Computed values

silicon substituting for germanium in a free-standing black-phosphorus-like puckered GeS monolayer
functional: r2SCAN+rVV10
remark: not checked against measurements
formation energy when neutral (from diamond-structure Si and diamond-structure Ge): 0.30 eV

tantalum(III) nitride (P-62m), iron substitutional on nitrogen, chemical-potential range limited by precipitation of the pure elements or by vacancies forming spontaneously, without other compounds as competing phases
functional: PBEsol on r2SCAN geometries
remark: not checked against measurements; may not be converged with the cell's size
Fe impurity formation energy in the Ta-rich limit, referenced to bulk Fe: 3.68 eV
Fe impurity formation energy in the N-rich limit, referenced to bulk Fe: 6.37 eV